Formula; Space group; Method; Result
LaAsTe; Pnma; r2SCAN+rVV10; "mean on site force constant (La) 117 N/m; mean on site force constant (As) 92 N/m; mean on site force constant (Te) 86 N/m"
In₄SnSe₈; No. 160; r2SCAN+rVV10; "mean on site force constant (In) 111 N/m; mean on site force constant (Sn) 139 N/m; mean on site force constant (Se) 104 N/m"
Al2Ge2O7; C2/c; r2SCAN; "mean on site force constant (Al) 380 N/m; mean on site force constant (Ge) 611 N/m; mean on site force constant (O) 320 N/m"
actinium bromide; No. 176; r2SCAN+rVV10; "mean on site force constant (Ac) 107 N/m; mean on site force constant (Br) 59 N/m"
Ba₃HfZr₂O₉; No. 164; r2SCAN; "mean on site force constant (Ba) 93 N/m; mean on site force constant (Hf) 358 N/m; mean on site force constant (Zr) 346 N/m; mean on site force constant (O) 159 N/m"
Ba₂Sc₂O₅; No. 62; r2SCAN; "mean on site force constant (Ba) 120 N/m; mean on site force constant (Sc) 276 N/m; mean on site force constant (O) 142 N/m"
NbIrSi; No. 62; r2SCAN; "mean on site force constant (Nb) 198 N/m; mean on site force constant (Ir) 270 N/m; mean on site force constant (Si) 243 N/m"
KPrS2; R-3m; r2SCAN+rVV10; "mean on site force constant (K) 38 N/m; mean on site force constant (Pr) 129 N/m; mean on site force constant (S) 87 N/m"
InGaAsP; No. 160; r2SCAN+rVV10; "mean on site force constant (In) 166 N/m; mean on site force constant (Ga) 134 N/m; mean on site force constant (As) 187 N/m; mean on site force constant (P) 154 N/m"
FeCrIrO6; P-31c; r2SCAN+U; "mean on site force constant (Fe) 146 N/m; mean on site force constant (Cr) 289 N/m; mean on site force constant (Ir) 630 N/m; mean on site force constant (O) 219 N/m"
LiSi₂N₃; No. 36; r2SCAN; "mean on site force constant (Li) 64 N/m; mean on site force constant (Si) 583 N/m; mean on site force constant (N) 424 N/m"
UPtGa; No. 189; r2SCAN; "mean on site force constant (U) 130 N/m; mean on site force constant (Pt) 109 N/m; mean on site force constant (Ga) 97 N/m"
BaAg₂SnSe₄; No. 23; r2SCAN+rVV10; "mean on site force constant (Ag) 55 N/m; mean on site force constant (Ba) 52 N/m; mean on site force constant (Sn) 199 N/m; mean on site force constant (Se) 100 N/m"
BaGe₆N₈; No. 44; r2SCAN; "mean on site force constant (Ba) 56 N/m; mean on site force constant (Ge) 443 N/m; mean on site force constant (N) 327 N/m"
Zr₄Zn₂O; No. 12; r2SCAN; "mean on site force constant (Zr) 143 N/m; mean on site force constant (Zn) 105 N/m; mean on site force constant (O) 145 N/m"
sodium tetrachlorogallate; No. 19; r2SCAN+rVV10; "mean on site force constant (Na) 22 N/m; mean on site force constant (Ga) 240 N/m; mean on site force constant (Cl) 89 N/m"
CsSbO2; C2/c; r2SCAN; "mean on site force constant (Cs) 34 N/m; mean on site force constant (Sb) 334 N/m; mean on site force constant (O) 165 N/m"
jeppeite (potassium hexatitanate); -; r2SCAN; "mean on site force constant (K) 45 N/m; mean on site force constant (Ti) 376 N/m; mean on site force constant (O) 214 N/m"
NaC₂O₃N₂H₃; No. 11; r2SCAN; "mean on site force constant (Na) 49 N/m; mean on site force constant (C) 829 N/m; mean on site force constant (O) 371 N/m; mean on site force constant (N) 715 N/m; mean on site force constant (H) 237 N/m"
LiCrSnS₄; No. 74; r2SCAN; "mean on site force constant (Li) 49 N/m; mean on site force constant (Cr) 188 N/m; mean on site force constant (Sn) 179 N/m; mean on site force constant (S) 133 N/m"
Cu2BeGeTe4; I-4; r2SCAN+rVV10; "mean on site force constant (Cu) 77 N/m; mean on site force constant (Be) 99 N/m; mean on site force constant (Ge) 158 N/m; mean on site force constant (Te) 136 N/m"
MgTiIrGa; No. 216; r2SCAN; "mean on site force constant (Mg) 129 N/m; mean on site force constant (Ti) 201 N/m; mean on site force constant (Ir) 164 N/m; mean on site force constant (Ga) 135 N/m"
SrAl₄; No. 139; r2SCAN; "mean on site force constant (Sr) 61 N/m; mean on site force constant (Al) 97 N/m"
Ca4Ti3O10; Pbca; r2SCAN; "mean on site force constant (Ca) 124 N/m; mean on site force constant (Ti) 331 N/m; mean on site force constant (O) 182 N/m"